DFT results

crystal, space group, system, functional, remark, net spin magnetisation per cell [μB], largest on-site spin moment [μB]
CuAu-ordered GaAlAs2, "P-4m2, No. 115", "Ga_As^{0}, 32-atom cell", PBE+D3(BJ), "doubtful: the moment doesn't fit the electron count, so bands are partly filled on this k-mesh", 0.877, 0.287